Computed values

According to ωB97M-V//ωB97X-D3(BJ), gaseous NiCpBr has a ground-state spin multiplicity of 3.
According to ωB97M-V//ωB97X-D3(BJ), gaseous PtF4I2 has a ground-state spin multiplicity of 3.
At the ωB97M-V//ωB97X-D3(BJ) level, gaseous IrOCl(CO)2 (remark: a ground state's spin is unsure) shows a ground-state spin multiplicity of 3.
According to ωB97M-V//ωB97X-D3(BJ), gaseous CoCp(CO)(py) (name: carbonyl(cyclopentadienyl)(pyridine)cobalt) (remark: a ground state's spin is unsure) has a ground-state spin multiplicity of 3.